Relaxed structures from a DFT study of Al on Ge's site next to Al on Ge's site in GeO2 (P42/mnm)

They can include metastable forms, forms that only their symmetry keeps from distorting, and reference structures, such as a clean host or a free molecule. Many lattices were held, and may come from another functional. Learned potentials proposed many of the starting structures, and made any amorphous part.

A supercell with the defect (2 Al, 46 Ge and 96 O atoms, charge -1, net moment 1 μB), relaxed in HSE06:
144
Lattice="0 8.8233 8.6103 8.8233 0 -8.6103 0 8.8233 -8.6103" pbc="T T T"
O 7.492 7.474 -14.364
Ge 8.762 8.885 -14.326
O 7.966 5.269 -12.915
Ge 6.623 6.612 -12.917
O 5.277 7.969 -12.918
O 7.95 9.698 -12.888
O 7.473 7.472 -11.481
Ge 4.411 8.817 -11.478
O 5.758 10.18 -11.473
O 7.467 11.889 -11.473
O 7.973 5.269 -10.047
Ge 6.618 6.618 -10.044
O 5.275 7.97 -10.047
O 3.563 9.68 -10.048
O 7.97 9.677 -10.041
Ge 6.614 11.033 -10.034
O 5.262 12.385 -10.046
O 7.967 14.084 -10.048
O 7.476 3.059 -8.614
Ge 4.422 4.402 -8.609
Ge 8.82 4.407 -8.611
O 5.776 5.76 -8.611
O 3.058 7.477 -8.602
O 7.477 7.471 -8.609
Ge 4.385 8.797 -8.61
O 1.358 10.165 -8.597
O 5.76 10.172 -8.607
O 7.475 11.887 -8.607
O 7.482 16.289 -8.597
O 7.965 0.859 -7.167
Ge 6.635 2.189 -7.173
O 5.29 3.534 -7.175
O 3.594 5.23 -7.178
O 7.972 5.267 -7.174
Al 2.291 6.533 -7.178
Ge 6.618 6.619 -7.173
O 0.87 7.954 -7.176
O 5.271 7.966 -7.175
O 3.563 9.684 -7.174
O 7.972 9.675 -7.171
Ge 2.204 11.027 -7.192
Ge 6.617 11.03 -7.175
O 5.262 12.385 -7.172
O 7.963 14.084 -7.174
Ge 6.62 15.443 -7.192
Ge 4.42 4.404 -5.752
O 1.35 10.154 -5.754
O 5.761 1.351 -5.729
O 3.065 3.05 -5.737
O 7.473 3.062 -5.729
O 1.345 5.768 -5.748
O 5.774 5.759 -5.737
O 3.057 7.478 -5.748
O 7.474 7.469 -5.737
Ge 4.389 8.8 -5.741
O 5.76 10.172 -5.742
O 3.05 11.879 -5.745
O 7.475 11.887 -5.742
Ge 4.411 13.236 -5.738
O 5.768 14.597 -5.745
O 3.56 0.851 -4.303
Ge 2.207 2.208 -4.299
Ge 6.601 2.223 -4.295
O 0.854 3.556 -4.303
O 5.264 3.56 -4.303
O 3.56 5.264 -4.313
O 7.973 5.264 -4.303
Ge 2.196 6.628 -4.342
Ge 6.616 6.617 -4.299
O 0.833 7.991 -4.313
O 5.268 7.97 -4.303
O 3.554 9.681 -4.305
O 7.971 9.676 -4.304
Ge 2.212 11.024 -4.307
Ge 6.618 11.029 -4.314
O 0.855 12.37 -4.307
O 5.26 12.386 -4.307
O 3.557 14.09 -4.306
Ge 2.204 15.443 -4.294
O 3.06 3.061 -2.865
Ge 0.002 4.412 -2.873
Ge 4.403 4.421 -2.872
O 1.348 5.772 -2.88
O 5.763 5.764 -2.865
O 3.052 7.475 -2.88
O 7.468 7.467 -2.871
Ge 0.003 8.821 -2.861
Ge 4.412 8.822 -2.873
O 1.352 10.174 -2.871
O 5.749 10.183 -2.883
O 3.059 11.881 -2.871
O 7.464 11.898 -2.883
Ge 0.007 13.236 -2.868
Ge 4.406 13.241 -2.86
O 1.357 14.581 -2.869
O 5.766 14.588 -2.871
O 3.067 16.29 -2.869
O 7.951 9.696 -1.465
Ge 2.201 2.19 -1.424
O 0.855 3.557 -1.435
O 3.553 5.271 -1.437
Ge 2.206 6.618 -1.445
Ge 6.634 6.623 -1.424
O 0.855 7.969 -1.431
O 5.267 7.969 -1.435
O 3.555 9.674 -1.436
Ge 2.206 11.03 -1.434
Ge 6.634 11.013 -1.447
O 0.854 12.372 -1.437
O 5.272 12.375 -1.436
O 3.559 14.088 -1.428
Ge 2.17 15.478 -1.405
O 0.845 16.803 -1.443
O 3.064 3.07 -0.003
Ge 4.411 4.413 -0.001
O 1.352 5.764 -0.002
O 5.753 5.76 -0.003
O 3.06 7.472 -0.002
Ge -0.001 8.825 0.006
Ge 4.417 8.827 -0.001
Al 8.777 8.87 -0.049
O 1.352 10.17 0.002
O 5.765 10.171 -0.003
O 3.064 11.871 0
Ge 0.027 13.262 0
O 1.346 14.589 0.008
O 0.854 3.559 1.437
O 3.556 5.267 1.438
Ge 2.206 6.618 1.435
O 0.856 7.968 1.439
O 5.265 7.97 1.437
O 3.557 9.675 1.436
Ge 2.205 11.03 1.438
O 0.858 12.376 1.435
Ge 0 4.411 2.872
O 1.353 5.763 2.873
O 3.061 7.471 2.873
Ge 0 8.824 2.879
Ge 4.412 8.824 2.872
O 1.355 10.173 2.873
Ge 0.024 13.258 2.869
O 0.854 7.969 4.307
O 1.356 10.179 5.739
Ge 0.001 8.823 5.76
